Task: estimate the RPBE//r2SCAN+rVV10 result for the reaction O-SiHCl2* + H2O + H2O → O-SiHCl(OH)* + HCl + H2O (co-reactant's ligand exchange; following O-H* + SiHCl3 → O-SiHCl2* + HCl; the grafted Si is bonded to one O of the surface) on α-cristobalite SiO2(101) with 4.9 single silanols per nm² (1.63 nm² cell) (remark: r2SCAN+rVV10 missed its lab check on barriers; a higher saddle may lie on the way).
Answer: activation energy with respect to the adsorbed reactant 0.76 eV, transition-state energy relative to the separated reactants 0.28 eV, reverse barrier from the adsorbed products 0.81 eV and Ea,overall incl. desorption (largest energy increase from any state to a later one) 0.76 eV